Calculated properties

formula, functional, remark, result
"Ir/Mo(110) (single adatom, 3% biaxial tensile strain)", transition-state theory on r²SCAN+rVV10, not checked against measurements, jump rate per path along the easiest diffusion direction at 25 °C 0.16 s⁻¹; jump rate per path along the easiest diffusion direction at 100 °C 61 s⁻¹; jump rate per path along the easiest diffusion direction at 250 °C 53000 s⁻¹; jump rate per path along the easiest diffusion direction at 400 °C 2.2e+06 s⁻¹
one Cu adatom on Cu(111) with substitutional Ag at x = 0.25 in the first atomic layer, transition-state theory on PBEsol with r²SCAN+rVV10's prefactor, not checked against measurements; the added element's arrangement is assumed, jump rate per path along the easiest diffusion direction at 25 °C 73000 s⁻¹; jump rate per path along the easiest diffusion direction at 100 °C 2.5e+06 s⁻¹; jump rate per path along the easiest diffusion direction at 250 °C 1.5e+08 s⁻¹; jump rate per path along the easiest diffusion direction at 400 °C 1.4e+09 s⁻¹
a single Cl adatom on Ru(0001), transition-state theory on RPBE with r²SCAN+rVV10's prefactor, the same calculation in r2SCAN+rVV10 missed its lab check on barriers, jump rate per path along the easiest diffusion direction at 25 °C 5.5e+09 s⁻¹; jump rate per path along the easiest diffusion direction at 100 °C 2e+10 s⁻¹; jump rate per path along the easiest diffusion direction at 250 °C 9e+10 s⁻¹
single Zn atom adsorbed on clean TiN(111) with Ti as the outermost layer, transition-state theory on rev-vdW-DF2, "the same calculation in r2SCAN+rVV10 missed its lab check on barriers; the program warned about an electronic state; only a scale, as the barrier is under 3 kT", jump rate per path along the easiest diffusion direction at 250 °C 1.3e+11 s⁻¹; jump rate per path along the easiest diffusion direction at 400 °C 2.4e+11 s⁻¹
lone Ru adatom on 3% biaxially compressed W(110), transition-state theory on RPBE with r²SCAN+rVV10's prefactor, not checked against measurements, jump rate per path along the easiest diffusion direction at 25 °C 0.012 s⁻¹; jump rate per path along the easiest diffusion direction at 100 °C 8.7 s⁻¹; jump rate per path along the easiest diffusion direction at 250 °C 16000 s⁻¹; jump rate per path along the easiest diffusion direction at 400 °C 1e+06 s⁻¹
a single Au adatom on bare AlN(10-10), transition-state theory on HSE06//r²SCAN+rVV10 with r²SCAN+rVV10's prefactor, the same calculation in r2SCAN+rVV10 missed its lab check on barriers, jump rate per path along the easiest diffusion direction at 25 °C 32 s⁻¹; jump rate per path along the easiest diffusion direction at 100 °C 5400 s⁻¹; jump rate per path along the easiest diffusion direction at 250 °C 1.9e+06 s⁻¹; jump rate per path along the easiest diffusion direction at 400 °C 4.8e+07 s⁻¹
lone Nb ad-atom on Co(0001), transition-state theory on r²SCAN+rVV10 with RPBE's prefactor, this method missed its lab check on barriers, jump rate per path along the easiest diffusion direction at 25 °C 1.1e+09 s⁻¹; jump rate per path along the easiest diffusion direction at 100 °C 5.4e+09 s⁻¹; jump rate per path along the easiest diffusion direction at 250 °C 3.2e+10 s⁻¹; jump rate per path along the easiest diffusion direction at 400 °C 8.5e+10 s⁻¹
H monomer on bare GaN(10-10), transition-state theory on PBEsol with r²SCAN+rVV10's prefactor, the same calculation in r2SCAN+rVV10 missed its lab check on barriers, jump rate per path along the easiest diffusion direction at 25 °C 1.7e-18 s⁻¹; jump rate per path along the easiest diffusion direction at 100 °C 3e-12 s⁻¹; jump rate per path along the easiest diffusion direction at 250 °C 4.3e-05 s⁻¹; jump rate per path along the easiest diffusion direction at 400 °C 0.42 s⁻¹
a single Mo adatom on Ti(0001) under 1.5% of biaxial tension, transition-state theory on r²SCAN+rVV10 with PBEsol's prefactor, "not checked against measurements; functionals disagree on its spin; only a scale, as the barrier is under 3 kT", jump rate per path along the easiest diffusion direction at 25 °C 1e+11 s⁻¹; jump rate per path along the easiest diffusion direction at 100 °C 1.8e+11 s⁻¹; jump rate per path along the easiest diffusion direction at 250 °C 3.6e+11 s⁻¹; jump rate per path along the easiest diffusion direction at 400 °C 5.2e+11 s⁻¹
a single Si adatom on Ni(111), transition-state theory on RPBE, the same calculation in r2SCAN+rVV10 missed its lab check on barriers, jump rate per path along the easiest diffusion direction at 25 °C 5.3e+10 s⁻¹; jump rate per path along the easiest diffusion direction at 100 °C 1.3e+11 s⁻¹
single Rh adatom on H-terminated Si(111) (one H per surface Si atom), transition-state theory on r²SCAN+rVV10, "this method missed its lab check on barriers; it lies within the top layers, so is no ordinary adatom; may depend on the cell and k-mesh", jump rate per path along the easiest diffusion direction at 25 °C 4.2e-08 s⁻¹; jump rate per path along the easiest diffusion direction at 100 °C 0.00045 s⁻¹; jump rate per path along the easiest diffusion direction at 250 °C 18 s⁻¹; jump rate per path along the easiest diffusion direction at 400 °C 6200 s⁻¹
isolated Ru adatom on Ta(110) whose top layer contains Sb at a fraction of 1/4, transition-state theory on PBEsol with r²SCAN+rVV10's prefactor, not checked against measurements; probably depends on the cell's size; the added element's arrangement is assumed, jump rate per path along the easiest diffusion direction at 25 °C 7.9e-07 s⁻¹; jump rate per path along the easiest diffusion direction at 100 °C 0.0042 s⁻¹; jump rate per path along the easiest diffusion direction at 250 °C 75 s⁻¹; jump rate per path along the easiest diffusion direction at 400 °C 17000 s⁻¹
adsorbed Cu monomer on ML 1T-HfS2, transition-state theory on rev-vdW-DF2 with r²SCAN+rVV10's prefactor, the same calculation in r2SCAN+rVV10 missed its lab check on barriers, jump rate per path along the easiest diffusion direction at 25 °C 72000 s⁻¹; jump rate per path along the easiest diffusion direction at 100 °C 2.5e+06 s⁻¹; jump rate per path along the easiest diffusion direction at 250 °C 1.4e+08 s⁻¹; jump rate per path along the easiest diffusion direction at 400 °C 1.3e+09 s⁻¹
lone Au ad-atom on Ir(111), transition-state theory on PBEsol with r²SCAN+rVV10's prefactor, "the same calculation in r2SCAN+rVV10 missed its lab check on barriers; only a scale, as the barrier is under 3 kT", jump rate per path along the easiest diffusion direction at 400 °C 6.2e+10 s⁻¹
lone Cu ad-atom on Pd(111), transition-state theory on RPBE with PBEsol's prefactor, the same calculation in r2SCAN+rVV10 missed its lab check on barriers; the slab's magnetism may be an artefact, jump rate per path along the easiest diffusion direction at 25 °C 3.6e+10 s⁻¹; jump rate per path along the easiest diffusion direction at 100 °C 8.3e+10 s⁻¹
lone Ru adatom on 1.5% biaxially compressed Rh(111), transition-state theory on PBEsol, not checked against measurements, jump rate per path along the easiest diffusion direction at 25 °C 2e+09 s⁻¹; jump rate per path along the easiest diffusion direction at 100 °C 8.3e+09 s⁻¹; jump rate per path along the easiest diffusion direction at 250 °C 4.2e+10 s⁻¹; jump rate per path along the easiest diffusion direction at 400 °C 1e+11 s⁻¹